When a surface Ru atom (bonded to 9 Ru, and to Ta of the adsorbate; level with the adsorbate-free surface's top heavy atom) beside the adsorbed product of the step TaCl5 → TaCl4* + Cl* on bare (0001)-oriented ruthenium surface (adsorbed at a surface density of 0.99 × 10¹⁴ per cm²) is calculated with RPBE ΔSCF on r2SCAN+rVV10 geometries (remark: its lab check passed, but had no case like this; the product may have lower forms), the Ru 3d5/2 core-electron binding energy (CEBE) from EF on a scale anchored to one measured line is 279.72 eV and the Ru 3d5/2 CLS relative to the substrate component is -0.27 eV.